DFT results

W₂GaCuO₈ (space group C2/c, no. 15), Sn-for-Ga substitution (SnGa), 1-in-4 replacement by PBEsol+U => theoretical largest Eg near the Fermi energy 1.008 eV, theoretical energy separation between the highest filled and lowest empty states 0.000 eV
Al₅In₂AsSb₆ (space group Imm2, no. 44), neutral In-on-Al antisite defect (InAl) (site 2 of 5), 28 atoms/cell by HSE06 hybrid DFT => theoretical largest Eg near the Fermi energy 1.274 eV, theoretical energy separation between the highest filled and lowest empty states 1.274 eV
Ba2CN2BrI (space group Cm) by DFT (PBEsol) (remark: doubtful: it relaxed to a cell whose proportions differ from the given one's by over 8%) => theoretical largest Eg near the Fermi energy 3.851 eV, theoretical energy separation between the highest filled and lowest empty states 3.851 eV
chalcopyrite InAgS₂ (space group I4̄2d, no. 122), Rh-for-In substitution (RhIn), 1-in-8 replacement by HSE06 hybrid DFT (remark: doubtful: a hybrid seldom loses a moment, so this one has probably kept a false state from its start) => theoretical largest Eg near the Fermi energy 0.625 eV, theoretical energy separation between the highest filled and lowest empty states 0.000 eV, total magnetic moment per cell 0.000 μ_B, largest on-site spin moment 0.000 μ_B [lab value: undoped InAgS2 (chalcopyrite, I-42d): band gap 1.9 eV]